Simulation summary

We ran r2SCAN+rVV10 on the band of the symmetric C-H stretch of CH3 bonded to O (3 modes per cell) at the reacting site after the step O-H* + Si(nPr)(OMe)3 → O-Si(OMe)3* + C3H8 on a-SiO2 terminated by OH at an areal density of 4.1 nm⁻² (cell covering 1.5 square nanometres) (remark: not checked against measurements; one small patch, and a learned potential made the glass; the product may have lower forms) and found that its per-cell infrared absorption intensity for light polarized normal to the surface is 17 km/mol.